At the PW6B95-D3(BJ)//ωB97X-D3(BJ) level, the gas-phase reaction of Pt(CH3)2(CO)2 with NH3 giving the oxidative-addition product PtH(CH3)2(NH2)(CO)2 (remark: the same calculation in ωB97M-V missed its lab check on transition metals' reaction enthalpies) shows a heat of reaction ΔH at 298 K of 172.7 kJ/mol. According to rev-vdW-DF2//PBE0-D3(BJ), the gas-phase reaction Al(C2H5)F2 → AlF2 + C2H5 (remark: not checked against measurements) has a ΔH_rxn at 298 K of 306.3 kJ/mol. At the r2SCAN-D4//PBE0-D3(BJ) level, the gas-phase reaction NCCHO → HCO + CN (remark: not checked against measurements) shows a ΔH_rxn at 298 K of 425.3 kJ/mol. According to r2SCAN-D4//PBE0-D3(BJ), the gas-phase reaction SiH3(OiPr) → SiH2 + iPrOH (remark: not checked against measurements) has a heat of reaction at 298 K (ΔH, negative if exothermic) of 330.8 kJ/mol. According to ωB97M-V//ωB97X-D3(BJ), the exchange reaction ScBr3(g) + AlH3(g) → ScHBr2(g) + AlH2Br(g) (remark: not checked against measurements) has a heat of reaction ΔH at 298 K of 53.3 kJ/mol, a Gibbs free energy change for the reaction at 100 °C and 1 bar of 41.8 kJ/mol, a Gibbs free energy change for the reaction at 200 °C and 1 bar of 38.0 kJ/mol, a Gibbs free energy change for the reaction at 300 °C and 1 bar of 34.0 kJ/mol and a Gibbs free energy change for the reaction at 400 °C and 1 bar of 29.9 kJ/mol. At the PW6B95-D3(BJ)//ωB97X-D3(BJ) level, the gas-phase protolysis Ru(dmpd)2 + HCl → Ru(dmpd)Cl + Hdmpd (Hdmpd: 2,4-dimethyl-1,3-pentadiene, dmpd: 2,4-dimethylpentadienyl) (remark: the same calculation in ωB97M-V missed its lab check on transition metals' reaction enthalpies) shows a heat of reaction ΔH at 298 K of 69.5 kJ/mol. According to r2SCAN-D4//PBE0-D3(BJ), the gas-phase reaction ReO3(OiPr) → ReO3H + Me2CO (remark: not checked against measurements) has a heat of reaction at 298 K (ΔH, negative if exothermic) of 143.4 kJ/mol. At the ωB97M(2)//PBE0-D3(BJ) level, the gas-phase reaction cod → cyclo[CH2CH2CHCHCH2CHCHCH] + H (cod: 1,5-cyclooctadiene) (remark: not checked against measurements) shows a ΔH_rxn at 298 K of 360.5 kJ/mol. At the ωB97M-V//PBE0-D3(BJ) level, the gas-phase reaction Sn(vinyl)Cl3 → SnHCl3 + C2H2 (remark: not checked against measurements) shows a heat of reaction at 298 K (ΔH, negative if exothermic) of 171.6 kJ/mol, a ΔG_rxn at 298 K and 1 bar of 131 kJ/mol, a ΔG_rxn at 500 K and 1 bar of 102 kJ/mol and a ΔG_rxn at 700 K and 1 bar of 72 kJ/mol. According to ωB97M-V//ωB97X-D3(BJ), the addition channel of the gas-phase MoO2I2 + HI reaction leading to MoO(OH)I3 (remark: not checked against measurements) has a heat of reaction ΔH at 298 K of 7.5 kJ/mol, a Gibbs free energy change for the reaction at 100 °C and 1 bar of 59.5 kJ/mol, a Gibbs free energy change for the reaction at 200 °C and 1 bar of 73.9 kJ/mol, a Gibbs free energy change for the reaction at 300 °C and 1 bar of 88.1 kJ/mol and a Gibbs free energy change for the reaction at 400 °C and 1 bar of 102.3 kJ/mol. At the CCSD(T)//PBE0-D3(BJ) level, the gas-phase reaction YCp3 + HF → YCp2F + CpH (remark: not checked against measurements) shows a heat of reaction at 298 K (ΔH, negative if exothermic) of -32.0 kJ/mol. According to r2SCAN-D4//ωB97X-D3(BJ), the gas-phase reaction Ru(C2H5)Cp(CO)2 + SiH(OSiH3)3 → Ru(Si(OSiH3)3)Cp(CO)2 + C2H6 (second reactant: a molecular model of a hydride; surface modeled: silica) (remark: not checked against measurements) has a heat of reaction ΔH at 298 K of -137.9 kJ/mol. According to r2SCAN-D4//PBE0-D3(BJ), the gas-phase reaction SiPh(OMe)3 + NH3 → SiPh(NH2)(OMe)2 + MeOH (remark: not checked against measurements) has a heat of reaction at 298 K (ΔH, negative if exothermic) of 48.3 kJ/mol. According to CCSD(T)//PBE0-D3(BJ), the gas-phase reaction TiCp(OMe)3 → TiCpH(OMe)2 + HCHO (remark: not checked against measurements) has a heat of reaction at 298 K (ΔH, negative if exothermic) of 205.1 kJ/mol. At the PW6B95-D3(BJ)//ωB97X-D3(BJ) level, the gas-phase addition MoO2(acac)2 + H2 → MoH(O)(acac)2(OH) (acac: acetylacetonate) (remark: not checked against measurements) shows a heat of reaction ΔH at 298 K of 83.1 kJ/mol. At the r2SCAN-D4//PBE0-D3(BJ) level, the gas-phase reaction GeH3(NMe2) → GeH4 + MeN=CH2 (remark: not checked against measurements) shows a heat of reaction at 298 K (ΔH, negative if exothermic) of 88.8 kJ/mol.